DFT results

When the Si–H complex (Si$_{Hf}$–H$_{i}$) in zircon-type hafnium silicate (charge -1, C1 symmetry, local vibrational mode: the 4th highest of 4, mainly a stretch of O-Si, in a phonon gap) is calculated with r2SCAN (remark: its lab check passed, but had no case like this), the harmonic wavenumber is 725 cm-1, the harmonic wavenumber (³⁰Si in place of ²⁸Si at the defect's Si) is 720 cm-1 and the harmonic wavenumber (¹⁸O in place of ¹⁶O at an O 1.72 Å from the defect's Si) is 711 cm-1. We ran r2SCAN+rVV10 on a Hf atom (in C9H17HfN2; bonded to 2 N and 5 C, and to 2 O of the surface) of the adsorbed product of the step O-H* + HfCp(NMe2)3 → O-Hf(C5H5)(NMe2)2* + HNMe2 on hydroxylated m-HfO$_2$($\bar{1}$11) with terminal and bridging OH coverages of 2.3 and 2.3 nm⁻² (adsorbed at an areal density of 0.76/nm²) (remark: the product may have lower forms) and found that its shortest bond length Hf-N is 2.21 Å, its longest bond length Hf-N is 2.24 Å, its shortest bond length Hf-C is 2.57 Å, its longest bond length Hf-C is 2.61 Å, its shortest bond length Hf-O (to the surface) is 1.94 Å and its longest bond length Hf-O (to the surface) is 2.20 Å. When an O atom (bonded to 2 In and 2 Zn at 1.96 to 2.12 Å) in amorphous 5:1:6 indium-gallium-zinc oxide (quenched sample no. 3, free of defects) is calculated with HSE06 on r2SCAN geometries (remark: such values missed their lab check; a learned potential made the glass), the quadrupole coupling C_Q of ¹⁷O is 3.46 MHz. We ran RPBE on a single carbon atom on the (111) face of nickel and found that its distance to the nearest Ni atom (at the easiest hop's saddle) is 1.73 Å, its height above the clean surface's outermost atom (at the easiest hop's saddle) is 0.82 Å, its Bader charge (at the easiest hop's saddle) is -0.63 e and its magnitude of its Hirshfeld spin moment (at the easiest hop's saddle) is 0.03 μB. We ran r2SCAN-D4/SMD//B3LYP-D4 with no outer waters on the aqueous conversion of [Ni(C7H5O2)(H2O)5]⁺ (octahedral, triplet, ligand bound by 1 carboxyl O) to [Ni(C7H5O2)(H2O)4]⁺ (octahedral, triplet, ligand bound by 2 carboxyl O) (balanced by liquid water; ligand, in any protonation state: benzoate) (remark: not checked against measurements) and found that its standard Gibbs energy change at 25 °C is 7.5 kJ/mol. When an O atom (in MoO2; bonded to Mo, and to Zn of the surface; one of 2 alike) of the adsorbed product of the step MoO2Cl* → MoO2* + Cl* (earlier: MoO2Cl2 dissociates at its bond to Cl) on ZnO(10$\bar{1}$0) (wurtzite, clean surface) (adsorbed at an areal density of 0.75/nm²) is calculated with HSE06 ΔSCF on r2SCAN+rVV10 geometries (remark: its lab check passed, but had no case like this; the product may have lower forms), the core-level O 1s binding energy (from the vacuum level of the adsorbate-free surface, calibrated to one measured line) is 535.16 eV and the core-level O 1s binding-energy shift (relative to the substrate's own line) is -0.21 eV. When a full inhibitor layer of (3-aminopropyl)triethoxysilane (bound by APTES + H* → SiC7H18NO2* + C2H6O) on a-SiO$_2$ with an OH site density of 4.1 sites/nm² (inhibitor coverage 1.4 nm⁻² (molecules), 1.45 nm² cell) is calculated with r2SCAN+rVV10 (remark: one patch of a glass that a learned potential made; the slab has a lower form), the highest occupied level of the slab (relative to vacuum) is -6.34 eV and the lowest unoccupied level of the slab (relative to vacuum) is -1.20 eV. When a freestanding Hf$_{0.5}$Zr$_{0.5}$O$_2$ membrane with (001) faces and 8 cation layers, derived from the centrosymmetric Pbcn polymorph (indexed with a = 5.0 Å, b = 5.7 Å, c = 5.2 Å, alternating Hf/Zr layers, no adsorbates) is calculated with r2SCAN+rVV10 (remark: not checked against measurements), the mean cation Bader charge in cation layer 1 (counted from the surface, mean of both faces) is 2.60 e, the mean cation Bader charge in cation layer 2 (counted from the surface, mean of both faces) is 2.67 e, the mean cation Bader charge in cation layer 3 (counted from the surface, mean of both faces) is 2.68 e and the mean cation Bader charge in cation layer 4 (counted from the surface, mean of both faces) is 2.68 e. When the reaction [C2F3O2]* + HfCp(NMe2)3 → NMe2* + [C2F3O2]Hf(C5H5)(NMe2)2* (HfCp(NMe2)3 = (cyclopentadienyl)tris(dimethylamido)hafnium) at a full inhibitor layer of CF3COOH (bound by CF3COOH → C2O2F3* + ½ H2; 6.1 per nm²) on bare Cu(111) (1.48 nm² cell) is calculated with r2SCAN+rVV10 (remark: a surface atom is drawn up, over an unknown barrier; an unconfirmed saddle; its electronic state is in doubt), the reacting Hf-O distance at the transition state is 2.30 Å, the reacting Hf-N distance at the transition state is 3.60 Å, the reacting N-Cu distance at the transition state is 1.80 Å and the reacting O-Cu distance at the transition state is 2.48 Å. When Ce-alloyed polar Pca2₁ Hf$_{0.5}$Zr$_{0.5}$O$_2$ with Ce on 6.25% of cation sites (biaxially strained (0%) (001) film, single Hf$_{15}$Zr$_{15}$Ce$_2$O$_{64}$ SQS, coherent polarization reversal by exchange of the polar and nonpolar spacer layers) is calculated with r2SCAN+rVV10, the volume per cation site (at the transition state) is 34.03 Å³ and the calculated band gap (at the transition state) is 2.7 eV. We ran r2SCAN+rVV10 on SrZrO$_3$ in its perovskite form (Pnma phase, (001) film biaxially strained by 0%) (remark: not checked against measurements) and found that its mean bond length of Sr is 2.672 Å, its shortest bond of Sr is 2.511 Å, its effective coordination number of Sr is 7.8, its largest displacement of Sr from its ideal site is 0.18 Å, its mean bond length of Zr is 2.098 Å and its shortest bond of Zr is 2.096 Å. We ran r2SCAN on r2SCAN+rVV10 geometries on a C atom (in C9H17N2Zr; bonded to 3 H and N; one of 4 alike) of reacted ZrCp(NMe2)3 (split into C9H17N2Zr (on Ir) and C2H6N (on Ir)) on Ir(111) (clean surface) (adsorbed at an areal density of 0.98/nm²) (remark: other products may be lower) and found that its Bader charge of C (ground state) is 0.30 e, its Bader charge of C (with the core hole, counting its charge) is -0.81 e, its adsorbate's gain of Bader electrons with the core hole (which overstates the charge transfer) is 0.62 and its range of the initial-state C 1s shifts over the like atoms (highest less lowest) is 0.06 eV. When an O atom (bonded to 3 In and 1 Zn; 3.25 Å from the defect) at an O vacancy holding one H (charge +1; as H on metal; the missing O was bonded to 3 In and 1 Zn; nearest metals In at 1.9 Å, In at 2.5 Å, In at 2.5 Å, Zn at 2.6 Å and In at 3.3 Å) in amorphous In-Ga-Zn oxide (In:Ga:Zn = 5:1:3) is calculated with HSE06 on r2SCAN geometries (remark: such values missed their lab check; a learned potential made the glass; includes a lasting rearrangement of the glass; the sign means little, as η is near 1), the quadrupole coupling C_Q of ¹⁷O is -2.01 MHz. We ran r2SCAN on a Ga atom (bonded to 4 O; 3.61 Å from the defect) at an O vacancy (charge 0; the missing O was bonded to 1 In, 1 Ga and 2 Zn; nearest metals Zn at 1.6 Å, Ga at 1.8 Å, Zn at 1.8 Å, In at 2.9 Å and Zn at 3.4 Å) in amorphous In-Ga-Zn oxide (In:Ga:Zn = 2:1:2) (remark: not checked against measurements; a learned potential made the glass; with the core hole its sign may differ) and found that its initial-state Ga 1s binding-energy shift (relative to its element's mean in the defect-free film) is 0.12 eV and its initial-state Ga 1s binding-energy shift (relative to the same atom without the defect) is 0.00 eV. When Ge(SiH$_3$)(OH)$_2$-SiH$_3$ + NH$_4$⁺/F⁻ (aqueous Ge–Si cleavage, SiGe cluster model) (extra explicit H2O: 3, etchant: 1 mol/L, preassociated, mechanism: associative) is calculated with ωB97M-V/SMD//B3LYP-D4 (remark: this method missed its lab check), the Gibbs energy of the reactant complex relative to the separated reactants (25 °C) is 16.8 kJ/mol, the Gibbs energy of the first transition state relative to the separated reactants (Ge-F forms, 25 °C) is 31.7 kJ/mol, the Gibbs energy of the first intermediate relative to the separated reactants (adduct, 25 °C) is 25.5 kJ/mol, the Gibbs energy of the second transition state relative to the separated reactants (Ge-Si breaks, 25 °C) is 126.0 kJ/mol, the Gibbs energy of the second intermediate relative to the separated reactants (with the bond broken and a new group on the center, 25 °C) is 120.2 kJ/mol and the Gibbs energy of the third transition state relative to the separated reactants (2 H transfers, 25 °C) is 135.8 kJ/mol. When an adsorbed Al atom on fcc-Al(210) (surface reconstruction not considered) is calculated with RPBE + transition-state theory with r2SCAN vibrations (remark: the same calculation in r2SCAN missed its lab check; this ideal face wouldn't be stable in equilibrium), the log10 of the defect's own diffusion coefficient in cm²/s at 300 °C (along [001]) is -6.4. We ran RPBE on r2SCAN+rVV10 geometries on single Zn atom on free-standing monolayer 1H-MoS$_2$ with a V_MoS6 vacancy complex (one Mo and its six S neighbours missing) (remark: the same calculation in r2SCAN+rVV10 missed its lab check; the empty opening is metastable) and found that its binding energy (at its deepest site, against the free atom, positive if bound) is 3.12 eV and its energy relative to an adatom on the pristine sheet (at its deepest site) is -3.27 eV. When SiHI$_2$(ads) → SiI$_2$(ads) + H(ads) on Ni-terminated δ-Ni$_2$Si(100) (axes b < a < c) is calculated with harmonic transition-state theory on optB88-vdW//rev-vdW-DF2 (remark: the same calculation in rev-vdW-DF2 missed its lab check on barriers; a bond is so stretched that an adsorbate may be little more than its pieces), the log10 of the backward rate constant in s⁻¹ (300 °C, per site at unit coverages) is 9.6. When the band of the umbrella of CH3 bonded to N (mixed with the antisymmetric deformation of CH3 bonded to N; 7 modes per cell) at the reacting site after the step Hf(NMe2)4 → Hf(NMe2)3* + NMe2* on Ru(0001) (clean) (A$_{cell}$ = 1.0 nm²) is calculated with PBEsol (remark: such values missed their lab check in r2SCAN+rVV10; the product may have lower forms), the harmonic wavenumber (intensity-weighted mean) is 1369 cm-1. When Fe at the Zr position (Fe$_{Zr}$) in monoclinic zirconia (space group #14) (charge 0, spin 2, about C1 symmetry, nucleus: O with 1 Fe at 2.00 Å and 3 Zr at 2.20 to 2.36 Å, 2.0 Å from the atom with the most spin) is calculated with DD-PBE0 on HSE06 geometries (remark: the ground state is unsure), the isotropic ¹⁷O hyperfine coupling a is -3.54 MHz, the axial ¹⁷O hyperfine coupling b (A∥ = a + 2b) is 1.94 MHz, the quadrupole coupling eQVzz/h of ¹⁷O is -4.19 MHz and the net spin on the atom (in its Voronoi cell) is -0.012 electrons. We ran TASK on r2SCAN geometries on the (111) coherent twin boundary in germanium (Ge) (space group #227) (3% compressive strain normal to the plane, including the work done against the constant normal stress, periodic repeat of 35 Å) (remark: not checked against measurements) and found that its calculated band gap without the fault is 0.363 eV. When P42/nmc tetragonal HfO$_2$ containing 6.25% titanium on the metal sites (epitaxially strained to the (111) plane of the polar phase at 0% biaxial strain, in its own lowest-energy orientation, single Hf$_{30}$Ti$_2$O$_{64}$ SQS) is calculated with PBEsol (remark: not checked against measurements; the tetragonal cell is distorted, and is tetragonal only on average), the mean optical permittivity is 5.22. We ran rev-vdW-DF2 on one Rh atom on defect-free freestanding single-layer 1H-NbS$_2$ (at the saddle point for penetration through the sheet) and found that its distance from the sheet's mid-plane is 0.62 Å, its Bader charge of Rh is 0.01 e, its Hirshfeld moment of Rh is 0.00 μB, its net spin moment is 0 μB, its shortest Rh-S distance is 2.32 Å and its shortest Rh-Nb distance is 2.42 Å. We ran transition-state theory on rev-vdW-DF2//r2SCAN+rVV10 on the reaction [C2H5S]* + HfCl4 → Cl* + [C2H5S]HfCl3 at a full inhibitor layer of diethyl disulfide (bound by Et2S2 → 2 C2H5S*; 2.7 per nm²) on bare W(110) slab (1.48 nm² surface unit cell, gas-phase pressure of 10 Pa) (remark: not checked against measurements; from a constrained structure, not a true saddle; with estimated vibrations) and found that its Arrhenius activation energy of the reaction from the adsorbed state (250 °C) is 0.68 eV, its log10 of the rate constant of the reaction from the adsorbed state in s⁻¹ (250 °C) is 5.3, its log10 of the reverse rate constant in s⁻¹ (250 °C) is 8.0 and its log10 of the reaction probability per collision (250 °C) is -8.2.